Computed values

| Crystal | Space group | Case | Functional | Remark | Result |
|---|---|---|---|---|---|
| rhombohedral MgSc2Se | R-3m, No. 166 | (11-20) surface, 7.2 Å thick | LDA | - | D(E) averaged from about 0.2 eV below to about 0.2 eV above EF 0.951 states/eV per atom |
| In3PSb2 | P-3m1 | - | GGA-PBEsol | doubtful | D(E) averaged from about 0.2 eV below to about 0.2 eV above EF 0.451 states/eV per atom |
| Pd7Ni5 | C2/m | (100) surface, 5.4 Å film | r²SCAN | - | D(E) averaged from about 0.2 eV below to about 0.2 eV above EF 0.877 states/eV per atom; spin polarization around the Fermi energy -48.15 %; highest spin moment of any atom 1.150 Bohr magnetons |
| tetragonal Pt4Cu3 | I4/mmm, No. 139 | - | r2SCAN+SOC | - | D(E) averaged from about 0.2 eV below to about 0.2 eV above EF 0.762 states/eV per atom |
| MgAgBi | - | (110) film, about 12 Å thick, with Cu for the outermost Ag | GGA-PBEsol | - | D(E) averaged from about 0.2 eV below to about 0.2 eV above EF 0.169 states/eV per atom |
| rhombohedral PtNi3 | R-3m, No. 166 | - | LDA | - | D(E) averaged from about 0.2 eV below to about 0.2 eV above EF 1.665 states/eV per atom; average Fermi velocity 2.609 10⁵ m/s; spin polarization around the Fermi energy -76.02 %; highest spin moment of any atom 0.680 Bohr magnetons |
| rhombohedral BaRh2Sb | R-3m, No. 166 | (10-10) surface, 7.8 Å thick | GGA-PBEsol | doubtful: the average over energy may be far from the value at the Fermi level itself, and can even change the other way | D(E) averaged from about 0.2 eV below to about 0.2 eV above EF 0.570 states/eV per atom |
| orthorhombic Mg4In3 | Immm, No. 71 | - | MGGAC | - | D(E) averaged from about 0.2 eV below to about 0.2 eV above EF 0.368 states/eV per atom |
| ZrPtGe | P63mc | (11-20) surface, 8.6 Å film | optPBE-vdW | - | D(E) averaged from about 0.2 eV below to about 0.2 eV above EF 0.524 states/eV per atom |
| orthorhombic V5Ge | Cmmm, No. 65 | (100) surface, 4.1 Å thick | HSE | - | D(E) averaged from about 0.2 eV below to about 0.2 eV above EF 0.756 states/eV per atom |
| rhombohedral Ti4Ru | R-3m, No. 166 | (11-20) surface, 8.8 Å thick | GGA-PBEsol | - | D(E) averaged from about 0.2 eV below to about 0.2 eV above EF 1.313 states/eV per atom |
| tetragonal Hf4ZrC5 | I4/m, No. 87 | (100) surface, 14.6 Å thick | GGA-PBEsol | - | D(E) averaged from about 0.2 eV below to about 0.2 eV above EF 0.133 states/eV per atom |
| YRh2Ga2 | - | (100) film, about 8 Å thick (on the ordered crystal's own axes), with Ge for the outermost Ga | OFR2 | - | D(E) averaged from about 0.2 eV below to about 0.2 eV above EF 0.643 states/eV per atom |
| tetragonal Mg4ZrAg5 | P4/mmm, No. 123 | - | r²SCAN | - | D(E) averaged from about 0.2 eV below to about 0.2 eV above EF 0.448 states/eV per atom |
| L10 VIr | - | (101) surface, 8.7 Å thick | MS-PBEl | - | D(E) averaged from about 0.2 eV below to about 0.2 eV above EF 0.832 states/eV per atom |
| cubic TaRhCoZn | F-43m, No. 216 | (110) surface, 4.2 Å thick | r²SCAN | - | D(E) averaged from about 0.2 eV below to about 0.2 eV above EF 0.516 states/eV per atom; highest spin moment of any atom 0.006 Bohr magnetons |
| Ti2C | - | (100) film, about 10 Å thick, with Ta for the outermost Ti | r²SCAN | - | D(E) averaged from about 0.2 eV below to about 0.2 eV above EF 0.665 states/eV per atom |
| WMo2Ge6 | Immm | (010) surface, 8.2 Å film | r²SCAN | - | D(E) averaged from about 0.2 eV below to about 0.2 eV above EF 0.578 states/eV per atom |
| trigonal HfZr2C3 | P-3m1, No. 164 | (10-10) surface, 5.7 Å thick | WC | - | D(E) averaged from about 0.2 eV below to about 0.2 eV above EF 0.584 states/eV per atom |
| Ba3Ag5 | - | (110) film, about 9 Å thick, with Ca for the outermost Ba | GGA-PBEsol | - | D(E) averaged from about 0.2 eV below to about 0.2 eV above EF 0.491 states/eV per atom |
| tetragonal RhCoP | P4/nmm, No. 129 | (101) surface, 9.0 Å thick | HSE | - | D(E) averaged from about 0.2 eV below to about 0.2 eV above EF 0.203 states/eV per atom; spin polarization around the Fermi energy 10.95 %; highest spin moment of any atom 1.778 Bohr magnetons |
| cubic BaPdGe | P213, No. 198 | (001) surface, 13.5 Å thick | HISS | - | D(E) averaged from about 0.2 eV below to about 0.2 eV above EF 0.392 states/eV per atom |
| trigonal Mg3RhCu2 | P-3m1, No. 164 | (10-10) surface, 3.8 Å thick | r2SCAN+D3(BJ)-ATM | - | D(E) averaged from about 0.2 eV below to about 0.2 eV above EF 0.492 states/eV per atom |
| tetragonal Sc3Ir2Zn | P4/mmm, No. 123 | (101) surface, 9.1 Å thick | LDA | doubtful | D(E) averaged from about 0.2 eV below to about 0.2 eV above EF 0.825 states/eV per atom |
| rhombohedral ScInO | R-3m, No. 166 | (10-11) surface, 11.8 Å thick | HSE | doubtful | D(E) averaged from about 0.2 eV below to about 0.2 eV above EF 0.198 states/eV per atom |
| tetragonal SrCa2Al | P4mm, No. 99 | (110) surface, 5.4 Å thick | AM05 | doubtful | D(E) averaged from about 0.2 eV below to about 0.2 eV above EF 1.028 states/eV per atom |
| monoclinic Ca3YHf2As6 | C2/m, No. 12 | (010) surface, 11.9 Å thick | r²SCAN | - | D(E) averaged from about 0.2 eV below to about 0.2 eV above EF 0.353 states/eV per atom |
| Sc2InS | R3m | (11-20) surface, 3.5 Å film | r2SCAN+SOC | - | D(E) averaged from about 0.2 eV below to about 0.2 eV above EF 1.098 states/eV per atom |
| IrZn8 | - | (100) film, about 8 Å thick ({110} on the underlying cubic axes), with Cd for the outermost Zn | HSE | doubtful | D(E) averaged from about 0.2 eV below to about 0.2 eV above EF 0.284 states/eV per atom |
| tetragonal PdIn2 | I4/mcm, No. 140 | (100) surface, 6.5 Å thick | r2SCAN+D3(BJ) | doubtful | D(E) averaged from about 0.2 eV below to about 0.2 eV above EF 0.437 states/eV per atom |
| rhombohedral Bi3S4 | R-3m, No. 166 | nanosheet, 1 monolayer | r2SCAN+D3(BJ) | - | D(E) averaged from about 0.2 eV below to about 0.2 eV above EF 0.311 states/eV per atom |
| Pd7In | - | (100) thin film, roughly 8 angstroms thick | GGA-PBEsol | - | D(E) averaged from about 0.2 eV below to about 0.2 eV above EF 1.309 states/eV per atom |